DFT results

Calculations on Mo substituting for W (site 4 of 4) in W2SSe3 in P3m1 (1 in 12) with rVV10 yield a substitution energy E_sub of -0.4 eV.
Calculations on the point defect Zn_Cu in AlCuPt₂ in Pmmm (substitution level 1/8) with PET-MAD-S 1.6 (machine-learned potential) yield a substitution energy E_sub of -0.7 eV.
With HSE06, we obtain for the point defect Hf_Nb in Al₁₁NbTi₄ in P4mm (substitution level 1/4) (remark: doubtful: it includes the strain energy of another functional's geometry) a substitution energy E_sub of 0.4 eV.
Calculations on the point defect I_Te (site 3 of 3) in ZnCd₄Se₂Te₃ in C2 (substitution level 1/9) with r2SCAN yield a substitution energy E_sub of 1.0 eV.
Calculations on the point defect Rh_Ge (site 1 of 2) in Pt₂Ge in P31m (substitution level 1/9) with N12 (remark: doubtful: it includes the strain energy of another functional's geometry) yield a substitution energy E_sub of 3.1 eV.
With SevenNet-l3i5 (machine-learned potential), we obtain for the point defect Bi_Te in Pt₂Se₃Te in P2/m (substitution level 1/4) (remark: doubtful: it includes the strain energy of another functional's geometry) a substitution energy E_sub of 0.2 eV.
Calculations on Co substituting for Ni (site 1 of 2) in CaNi4O8 in R-3m (1 in 8) with PBEsol yield a substitution energy E_sub of -1.0 eV.
Calculations on the point defect W_Nb in NbBiO₄ in C2/c (substitution level 1/4) with r2SCAN (remark: doubtful) yield a substitution energy E_sub of 2.9 eV.
With WC, we obtain for the point defect Pb_In in InAu₆ in P4/mmm (substitution level 1/4) (remark: doubtful: it includes the strain energy of another functional's geometry) a substitution energy E_sub of 1.3 eV.
Calculations on the point defect Mn_Cr (site 2 of 2) in MoWCr₂C₄ in Pmm2 (substitution level 1/8) with r2SCAN yield a substitution energy E_sub of 0.4 eV.
With BEEF-vdW, we obtain for the point defect Pd_Bi (site 2 of 2) in rhombohedral BiBaO₃ (substitution level 1/8) (remark: doubtful: it includes the strain energy of another functional's geometry) a substitution energy E_sub of 2.2 eV.
With PBEsol, we obtain for In substituting for Al in beta-Al2TiO5 in Cmcm (1 in 12) (remark: doubtful: the cell isn't fully relaxed) a substitution energy E_sub of 4.6 eV.
With r2SCAN, we obtain for the point defect Pb_Ga in SnGaCo in F4̄3m (substitution level 1/8) a substitution energy E_sub of 1.2 eV.
Calculations on the point defect Zn_Bi in pyroxene-type GaBiO₃ (substitution level 1/8) with HSE06 (remark: doubtful: it includes the strain energy of another functional's geometry) yield a substitution energy E_sub of 1.5 eV.
With rVV10, we obtain for the point defect Sb_Te (site 1 of 3) in MoWSeTe₃ in Pmm2 (substitution level 1/12) a substitution energy E_sub of 1.1 eV.
Calculations on Si substituting for C in Ti3AlC in Cmcm (1 in 6) with r2SCAN yield a substitution energy E_sub of 2.7 eV.
Calculations on the point defect Al_B in CuBO₂ in I4̄2d (substitution level 1/10) with PBEsol yield a substitution energy E_sub of -1.5 eV.
Calculations on Zn substituting for Al in Mo3Al2C in P4132 (1 in 16) with r2SCAN (remark: doubtful: the cells may differ in a second way, such as a distortion that only some of them made, so their differences needn't come from the stated change) yield a substitution energy E_sub of 0.1 eV.
With HSE06, we obtain for the point defect Hf_Nb (next to 7 Mo and 1 Nb) in Mo₇Nb₉ in Pm3̄m (substitution level 1/18) a substitution energy E_sub of 0.6 eV.
Calculations on the point defect Ag_Ge in GeSe₂ in I4̄2d (substitution level 1/10) with r2SCAN yield a substitution energy E_sub of 2.9 eV.
Calculations on the point defect F_B in AlB2-type YB₂ (substitution level 1/36) with SevenNet-l3i5 (machine-learned potential) yield a substitution energy E_sub of -1.8 eV.
With r2SCAN+SOC, we obtain for Cu substituting for Sn (site 1 of 2) in CdSn3Te4 in P4/mmm (1 in 12) (remark: doubtful: it includes the strain energy of another functional's geometry) a substitution energy E_sub of 0.6 eV.
With WC, we obtain for the point defect B_N in InTi₃N in Cmmm (substitution level 1/6) (remark: doubtful: it includes the strain energy of another functional's geometry) a substitution energy E_sub of 3.6 eV.
With HSE06, we obtain for the point defect Al_Ga (site 1 of 3) in SnGa₄Pd₃Ba₂ in C222 (substitution level 1/12) (remark: doubtful: it includes the strain energy of another functional's geometry) a substitution energy E_sub of -0.1 eV.
With PET-OMat-S (machine-learned potential), we obtain for the point defect Ge_Ni (next to 8 Fe and 4 Mn) in Ni₂PdFe₆Mn₃ in P4mm (substitution level 1/8) a substitution energy E_sub of -0.3 eV.
Calculations on the point defect Sn_Pt (next to 2 Cu and 10 Pt) in CuPt₇ in Fm3̄m (substitution level 1/28) with r2SCAN (remark: doubtful) yield a substitution energy E_sub of -1.1 eV.
With PBEsol, we obtain for the point defect Sn_Ga in Ga₂Ba₃Ge₂ in Immm (substitution level 1/10) a substitution energy E_sub of -0.2 eV.
Calculations on the point defect Pb_Al (site 2 of 3) in Al₃InB₂As₆ in P1 (substitution level 1/6) with MACE-MPA-0 (machine-learned potential) yield a substitution energy E_sub of 1.7 eV.
With MS1, we obtain for Ru substituting for Ir in CaIrPtSi2 in Cmme (1 in 6) (remark: doubtful: it includes the strain energy of another functional's geometry) a substitution energy E_sub of 0.4 eV.
Calculations on the point defect Ge_Si in CoMn₂Si in Pmmm (substitution level 1/8) with MACE-MPA-0 (machine-learned potential) yield a substitution energy E_sub of 1.0 eV.
Calculations on the point defect Ca_Mg in Zn₂MgO₃ in C222₁ (substitution level 1/8) with r2SCAN+D3(BJ) yield a substitution energy E_sub of -0.1 eV.
Calculations on Mn substituting for Cu in TiCu2Al in P63/mmc (1 in 16) with PBEsol yield a substitution energy E_sub of 0.4 eV.